DFT results

the reaction CH3CH2I* → CH3CHI* + H* on Mo(110) precovered with 2.3 acac per nm², 1.75 nm² cell, acac: acetylacetonate; harmonic transition-state theory on rev-vdW-DF2 (remark: this method missed its lab check on clean surfaces' barriers; the layer has a lower arrangement that the search missed; any barrier to entering the layer is left out); log10 of the reaction probability per collision from the gas (300 °C, if the layer doesn't block it) -3.7
an extra Ga atom in amorphous Ta50N32O18, relaxed from the largest voids, mean over sites; RPBE on r2SCAN geometries (remark: the same calculation in r2SCAN missed its lab check; a learned potential made the glass; a lower path may be missing; single hops understate the barrier to diffusion); barrier of the easiest single hop 1.51 eV; solution energy at the easiest hop's saddle (against bulk Ga) 2.61 eV
Al3Ti (I4/mmm), free-standing 1.83 nm thick (112) film, D022 structure, 8 atomic layers, 300 K, current along [11-1]; r2SCAN (remark: not checked against measurements; magnetic here, unlike the bulk, perhaps spuriously; functionals differ widely on its moments); ballistic conductance per width 8.27 G₀/nm; ballistic conductance per cross-sectional area 0.351 ×10¹⁵ S/m²; ratio to the bulk's ballistic conductance per area 0.680; ratio to the bulk's conductivity (at the same constant relaxation time) 0.432; share of the ballistic conductance in the majority spin channel 52 %
aqueous oxidation of the Si-H bond of SiH₂(SiH₃)-H (a cluster model of silicon) by H₂O₂ with HF, explicit solvation +3 H2O, 1 M etchant, components pre-bound, alternative to the lowest path located, one-step oxidation; ωB97M-V/C-PCM//B3LYP-D4 (remark: this method missed its lab check); Gibbs energy barrier at 25 °C (largest rise from the reactants or any minimum reached first) 146.9 kJ/mol
Si₃H₈/Si-terminated TaSi₂(101̄2) with an Cl precoverage of 7.9 nm⁻², periodic surface cell of 1.53 square nanometres; rev-vdW-DF2 (remark: the surface itself rearranges; the layer rearranges into a lower form than its reference; an adsorbed state may be short-lived; it may split as it lands; may include a further rebuilding of the surface); longest Si-H bond length within the adsorbate 1.50 Å; Si-Si bond length within the adsorbate 2.35 Å
NbAl₃ (No. 139), complex formed by oxygen at an interstitial site and a vacant aluminum site, vacant Al 2b site, D0_22 (TiAl3-type) lattice; PBEsol + defect scattering theory (remark: not checked against measurements; only the initial slope, as a whole at.% may add far less); residual resistivity in the dilute limit (averaged over directions) 494 μΩ cm per at.%
SrO-terminated tetragonal SrTiO₃ (001), bare before modification, with 9.9 O/nm² substituted by 2 F each, removal of one surface atom as TiF4(g), in-plane supercell area: 1.21 nm2; HSE06//r2SCAN+rVV10 (remark: not checked against measurements; a rebuilt layer, which a real surface needn't reach; an upper bound); removal energy (at the easiest site found, with any ligands taken from the surface) 5.16 eV
the gas-phase dissociation SnCl(NMe2)2⁺ → SnCl(NMe2) + NMe2⁺ (rearranged); ωB97M-V//ωB97X-D3(BJ) (remark: not checked against measurements; a ground state's spin is unsure; the ion is at best metastable); dissociation energy at 0 K -0.56 eV